First-principles data

Compound, Method, Remark, Log10 of the desorption rate constant in s⁻¹ (200 °C), Log10 of the desorption rate constant in s⁻¹ (300 °C), Log10 of the desorption rate constant in s⁻¹ (400 °C)
Al(CH₃)₂I adsorbed on the Mo (111) facet, detailed balance with unit sticking on RPBE//rev-vdW-DF2, "the same calculation in rev-vdW-DF2 missed its lab check on binding energies; some starts fell apart, so it may be short-lived", -5.3, -1.1, 1.8